DFT results

carbon substituting for hafnium near the interface of amorphous HfO2 on amorphous InGaZn4O7, a-HfO2 side, 1.2 Å from interface 1, site with 5 O nearest neighbors by r²SCAN (remark: one site in one model; shallow levels aren't counted; includes a wider rearrangement of the stack) -> preferred charge state for a Fermi level at the valence band top of amorphous InGaZn4O7 2 e, stable charge state with the Fermi level at the conduction band minimum of a-InGaZn4O7 0.00 e
carbon substituting for oxygen near the interface of amorphous Al2O3 on amorphous InGaZn4O7, depth in a-InGaZn4O7 = 6.6 Å, relative to interface 1 by HSE06 (remark: one site in one model; shallow levels aren't counted; a nearby site is lower; a lower state of another sort isn't counted; includes a wider rearrangement of the stack) -> preferred charge state for a Fermi level at the valence band top of amorphous InGaZn4O7 6 e, stable charge state with the Fermi level at the conduction band minimum of a-InGaZn4O7 2 e